First-principles data

At the hybrid DFT (HSE06) level, Li substituting for Ti in C54 TiSi2 (Fddd) (8.33% Li) shows a DOS within ~0.4 eV of E$_F$ of 0.295 states/eV per atom.

At the hybrid DFT (HSE06) level, monoclinic ordered Ba$_{1.5}$Sr$_{0.5}$LaO$_3$ (C2) shows a DOS within ~0.4 eV of E$_F$ of 0.221 states/eV per atom.

At the hybrid DFT (HSE06) level, a neutral Ni-site vacancy (V$_{Ni}$) in hexagonal MoPt$_3$Ni$_3$ (P6$_3$/m) (28-atom cell) shows a DOS within ~0.4 eV of E$_F$ of 0.531 states/eV per atom.

According to DFT-LDA, Hf replacing Nb (Hf$_{Nb}$) (site 1 of 2) in orthorhombic TiNb$_3$Mo$_4$ (Pmmm) (16.7% Hf) (remark: doubtful) has a DOS within ~0.4 eV of E$_F$ of 1.034 states/eV per atom.

At the DFT (PBEsol) level, In replacing Pd (In$_{Pd}$) (next to 6 Ag, 4 Pd and 2 Sn) in monoclinic Pd$_3$Ag$_2$Sn (P2/m) (1 in 12) shows a DOS within ~0.4 eV of E$_F$ of 0.359 states/eV per atom.

At the DFT-LDA level, a neutral Pt vacancy in RuPtGa2 (P4/mmm) (32-atom cell) shows a DOS within ~0.4 eV of E$_F$ of 0.350 states/eV per atom.

At the vdW-DF2 level, TaNbMo2 (Pmmm) shows a DOS within ~0.4 eV of E$_F$ of 0.724 states/eV per atom.

At the hybrid DFT (HSE06) level, neutral antisite Cu on the Al sublattice (Cu$_{Al}$) (next to 4 Al and 8 Cu) in triclinic Cu$_7$GaAl$_4$ (P$\bar{1}$) (24-atom cell) shows a DOS within ~0.4 eV of E$_F$ of 0.190 states/eV per atom.

According to BEEF-vdW, a neutral Sc-on-Ga antisite in Sc2Rh4ZnGa (P4/mmm) (32-atom cell) has a DOS within ~0.4 eV of E$_F$ of 0.321 states/eV per atom.

At the DFT-LDA level, As replacing Si (As$_{Si}$) (site 1 of 5) in monoclinic Ge$_8$Si$_5$C$_3$ (Cm) (1 in 15) shows a DOS within ~0.4 eV of E$_F$ of 0.165 states/eV per atom.

At the DFT-LDA level, Ba4Pd4LiAg3Zn4 (R3m) shows a DOS within ~0.4 eV of E$_F$ of 0.438 states/eV per atom.

At the optB88-vdW level, triclinic Sc$_8$Hf$_2$Zr (P$\bar{1}$) shows a DOS within ~0.4 eV of E$_F$ of 1.603 states/eV per atom.

According to DFT (PBEsol), Bi replacing Si (Bi$_{Si}$) in triclinic Pd$_{13}$Si$_2$ (P$\bar{1}$) (1 in 4) has a DOS within ~0.4 eV of E$_F$ of 0.916 states/eV per atom.

At the DFT (PBEsol) level, tetragonal TaMnPd$_6$ (P4/mmm) shows a DOS within ~0.4 eV of E$_F$ of 0.426 states/eV per atom, a spin polarization ratio near the Fermi energy of 25.18 % and a largest single-site spin moment (m$_{max}$) of 4.059 Bohr magnetons.

According to mBEEF, Nb replacing Zr (Nb$_{Zr}$) in tetragonal Zr$_2$WGe$_2$ (P4/mbm) (1 in 12) has a DOS within ~0.4 eV of E$_F$ of 0.376 states/eV per atom.

At the DFT (PBEsol) level, a neutral Y interstitial in Y6NiSb2 (P-62m) (27-atom cell) shows a DOS within ~0.4 eV of E$_F$ of 1.043 states/eV per atom and a largest single-site spin moment (m$_{max}$) of 0.000 Bohr magnetons.